Simulation summary

Task: estimate the CCSD(T)//ωB97X-D3(BJ) result for the gas-phase reaction WCl5 + Si(OSiH3)3 → WCl4 + SiCl(OSiH3)3 (second reactant: a molecular model of an E′ centre, which is a threefold Si with an unpaired electron; surface modeled: silica) (remark: not checked against measurements; strong spin-orbit coupling is left out).
Answer: reaction enthalpy at 298 K -240.6 kJ/mol